Computed values

Sc4HfCu5 (P4/mmm), (101) surface, 9.4 Å film by DFT-LDA -> calculated band-gap energy 0.0 eV
GeO2 (C2/m) by DFT-LDA -> calculated band-gap energy 2.4 eV [observed: GeO2 (amorphous): optical gap = 5.6 eV (absorption edge, fused glass)]
AuCuGa2O4 (P-6m2), (11-20) surface, 4.5 Å film by HSE -> calculated band-gap energy 1.6 eV
Co2Ru4Ni6Cu3 (C2/m, #12) by GGA-PBEsol -> calculated band-gap energy 0.0 eV
TiVO4 (010) surface (Pmc21, #26), film thickness 8.7 Å by HSE -> calculated band-gap energy 2.4 eV
BaAgBiS3 (P21/m, #11) by HLE17 -> calculated band-gap energy 1.7 eV
SnGe3S2Te2 (Cm) by GW (G0W0 from PBEsol) -> calculated band-gap energy 0.4 eV
BaLaNSe (Pca21, #29) by r²SCAN -> calculated band-gap energy 1.5 eV